DFT results

RbCrSe2 (R3m)
functional: DFT-LDA
maximum site-projected spin moment: 3.317 Bohr magnetons

YPdAu4 (R3m), Cd-for-Au substitution (Cd_Au) (6-fold site), doped with 6.25% cadmium
functional: MS0
density of states N(E) averaged over approximately EF ± 0.4 eV: 0.413 states/eV per atom

BaAu4In6 (P-6m2), Pb substituting for In (11-fold site), 1 in 18
functional: MACE-MPA-0 (machine-learned potential)
substitution energy E_sub: 0.34 eV

Nb2W3Mo2 (R-3m), neutral W-on-Mo antisite (W_Mo), 28-atom host supercell
functional: rev-vdW-DF2
density of states N(E) averaged over approximately EF ± 0.4 eV: 0.469 states/eV per atom

Bi2InS4Cl (C2/m), Si-for-Bi substitution (Si_Bi), 1-in-6 replacement
functional: HLE17
total spin magnetic moment of the cell: 0.998 Bohr magnetons
maximum site-projected spin moment: 0.333 Bohr magnetons

Cu4Zn8Sn (C2/m)
functional: HSE06 hybrid DFT
density of states N(E) averaged over approximately EF ± 0.4 eV: 0.251 states/eV per atom

YAg6Al4 (P-6m2), In-for-Ag substitution (In_Ag) (11-fold site), 1-in-18 replacement
functional: mBEEF
remark: doubtful
density of states N(E) averaged over approximately EF ± 0.4 eV: 0.269 states/eV per atom

CeAl, (110) film, about 9 Å thick
functional: rVV10
work function φ: 3.06 eV

La4AgGa (P4/mcc)
functional: r²SCAN+D3(BJ)-ATM+SOC
density of states N(E) averaged over approximately EF ± 0.4 eV: 1.184 states/eV per atom

FePt6Ni5 (Cmmm), neutral vacancy on the Pt sublattice (V_Pt) (next to 1 Fe, 7 Ni and 4 Pt), 36-atom host supercell
functional: DFT (PBEsol)
density of states N(E) averaged over approximately EF ± 0.4 eV: 1.312 states/eV per atom
spin polarization P close to the Fermi level: -29.15 %
total spin magnetic moment of the cell: 24.68 Bohr magnetons
maximum site-projected spin moment: 3.097 Bohr magnetons

MoFe4 (P-1)
functional: r2SCAN meta-GGA
remark: doubtful
polycrystalline P-wave velocity: 6.072 km/s
polycrystalline transverse sound velocity: 3.227 km/s
θD from elastic constants: 464.4 K

MgAg8Sn2 (C2/m)
functional: HSE12s
density of states N(E) averaged over approximately EF ± 0.4 eV: 0.233 states/eV per atom